First-principles data

| Formula | Symmetry | System | Method | Remark | Result |
|---|---|---|---|---|---|
| NaCuHgGeSSe3 | P1 | - | MS2 | doubtful: it includes the strain energy of another functional's geometry | E_form -0.40 eV/atom |
| TiZrS2Se2 | P-3m1 | at 6 GPa | rVV10 | - | DOS near EF (about ±0.2 eV) 0.224 states/eV per atom |